Within DFT (r2SCAN), dilute-limit Fe incorporation in AlTi₄N₃ MAX phase (remark: it replaces Al) is found to have a solution energy E_sol at solute saturation of 1.01 eV, a relaxation volume ΔV_rel of -0.7 Å³ per solute atom and a magnetic moment m of the solute of 3.0 μB.

Within DFT (r2SCAN), the dilute Ti_W defect in ε-Fe2N-type W₂C is found to have a solution energy E_sol at solute saturation of -0.27 eV and a relaxation volume ΔV_rel of -0.3 Å³ per solute atom.

Within DFT (r2SCAN), a dilute Mn solute in L12 Cu3Ag (Pm-3m) (remark: it replaces Ag) is found to have a solution energy E_sol at solute saturation of -0.17 eV, a relaxation volume ΔV_rel of -2.2 Å³ per solute atom and a magnetic moment m of the solute of 4.0 μB.

Dilute-limit Al incorporation in ε-Fe₂N was studied in DFT (r2SCAN) (remark: it replaces Fe), where its solution energy E_sol at solute saturation equals 2.35 eV and its relaxation volume ΔV_rel equals 2.4 Å³ per solute atom.

Dilute-limit Mo incorporation in ZrBe₂ (P6/mmm) was studied in DFT (r2SCAN) (remark: it replaces Zr), where its solution energy E_sol at solute saturation equals 0.86 eV and its relaxation volume ΔV_rel equals -11.6 Å³ per solute atom.

A dilute Cr solute in Y5Pd2In4 (Pbam) was studied in DFT (r2SCAN) (remark: it replaces In), where its solution energy E_sol at solute saturation equals 0.64 eV, its relaxation volume ΔV_rel equals -1.9 Å³ per solute atom and its magnetic moment m of the solute equals 4.0 μB.

Dilute-limit Sn incorporation in D03 Fe₃Co (Fm-3m) was studied in DFT (r2SCAN) (remark: it replaces Co), where its solution energy E_sol at solute saturation equals 0.77 eV and its relaxation volume ΔV_rel equals 8.9 Å³ per solute atom.

Dilute-limit Ga incorporation in Ti₄GeSi₇ (P-1) was studied in DFT (r2SCAN) (remark: it replaces Ge), where its solution energy E_sol at solute saturation equals -0.33 eV and its relaxation volume ΔV_rel equals -0.3 Å³ per solute atom.

Within DFT (r2SCAN), dilute-limit Ru incorporation in beta-Mo₂N (remark: it replaces Mo) is found to have a solution energy E_sol at solute saturation of 0.93 eV and a relaxation volume ΔV_rel of -0.8 Å³ per solute atom.

Dilute-limit Al incorporation in ScTi₂N₃ (Immm) was studied in DFT (r2SCAN) (remark: it replaces Sc), where its solution energy E_sol at solute saturation equals 1.03 eV and its relaxation volume ΔV_rel equals -5.1 Å³ per solute atom.

Dilute-limit Mn incorporation in NiPd₂Te₂ (Ibam) was studied in DFT (r2SCAN) (remark: it replaces Pd), where its solution energy E_sol at solute saturation equals 0.43 eV, its relaxation volume ΔV_rel equals 2.0 Å³ per solute atom and its magnetic moment m of the solute equals 3.9 μB.

Dilute-limit Ge incorporation in hexagonal Ti₅Si₃ was studied in DFT (r2SCAN) (remark: it replaces Si), where its solution energy E_sol at solute saturation equals 0.00 eV and its relaxation volume ΔV_rel equals 1.6 Å³ per solute atom.

Within DFT (r2SCAN), dilute-limit Si incorporation in Ti₄CN₃ (Pm-3m) (remark: it replaces Ti) is found to have a solution energy E_sol at solute saturation of 2.35 eV and a relaxation volume ΔV_rel of -2.6 Å³ per solute atom.

Dilute-limit Ge incorporation in beta-NiAl was studied in DFT (r2SCAN) (remark: it replaces Al), where its solution energy E_sol at solute saturation equals 0.35 eV and its relaxation volume ΔV_rel equals 0.5 Å³ per solute atom.

Within DFT (r2SCAN), a dilute Si solute in Sc5S6 (C2/m) (remark: it replaces S) is found to have a solution energy E_sol at solute saturation of 0.73 eV and a relaxation volume ΔV_rel of 6.2 Å³ per solute atom.

Within DFT (r2SCAN), dilute-limit Mn incorporation in Y₅Sn₃ (P6₃/mcm) (remark: it replaces Sn) is found to have a solution energy E_sol at solute saturation of 0.54 eV, a relaxation volume ΔV_rel of -1.5 Å³ per solute atom and a magnetic moment m of the solute of 4.0 μB.

Within DFT (r2SCAN), a dilute Y solute in LuNi4B (P6/mmm) (remark: it replaces Lu) is found to have a solution energy E_sol at solute saturation of -0.09 eV and a relaxation volume ΔV_rel of 1.9 Å³ per solute atom.

The dilute Sr_W defect in delta-WN (P-6m2) was studied in DFT (r2SCAN), where its solution energy E_sol at solute saturation equals 1.78 eV and its relaxation volume ΔV_rel equals 9.8 Å³ per solute atom.

A dilute Zn solute in YCuAl (P-62m) was studied in DFT (r2SCAN) (remark: it replaces Cu), where its solution energy E_sol at solute saturation equals -0.09 eV and its relaxation volume ΔV_rel equals 3.2 Å³ per solute atom.

Within DFT (r2SCAN), dilute-limit Bi incorporation in L12 ScAl₃ (remark: it replaces Al) is found to have a solution energy E_sol at solute saturation of 1.70 eV and a relaxation volume ΔV_rel of 13.5 Å³ per solute atom.

Within DFT (r2SCAN), a dilute Sb solute in W5Si3 (I4/mcm) (remark: it replaces Si) is found to have a solution energy E_sol at solute saturation of 2.57 eV and a relaxation volume ΔV_rel of 8.6 Å³ per solute atom.

The dilute O_C defect in Nb₃Al₂C (P4₁32) was studied in DFT (r2SCAN), where its solution energy E_sol at solute saturation equals 0.83 eV and its relaxation volume ΔV_rel equals -2.4 Å³ per solute atom.

Within DFT (r2SCAN), dilute-limit Cu incorporation in WC-type ZrTe (remark: it replaces Zr) is found to have a solution energy E_sol at solute saturation of 1.66 eV and a relaxation volume ΔV_rel of 5.8 Å³ per solute atom.

Within DFT (r2SCAN), a dilute O solute on C's site in rock-salt NbC (Fm-3m) is found to have a solution energy E_sol at solute saturation of 0.35 eV and a relaxation volume ΔV_rel of 0.8 Å³ per solute atom.